Simulation summary

Task: estimate the r2SCAN+rVV10 result for Mo(CO)6 adsorbed on a full inhibitor layer of CF3COOH (bound by CF3COOH → C2OF3* + O* + ½ H2; 3.9 per nm²) on bare Mo(110) (1.54 nm² cell).
Answer: minimum O(molecule)–F(inhibitor) distance 2.81 Å, precursor Mo height relative to the top of the undisturbed layer (highest heavy atom) 2.0 Å and net QTAIM (Bader) charge of the adsorbed species 0.01 e